At the DFT (PBEsol) level, NaAcFeH6 (P3m1, no. 156) shows an elastic constant C33 of 86.89 GPa, an elastic constant C44 of 19.77 GPa, a Poisson's ratio (Hill average) of 0.281, a longitudinal speed of sound in a polycrystal of 4.171 km/s, a transverse speed of sound in a polycrystal of 2.301 km/s and an elastic Debye temperature of 352.9 K.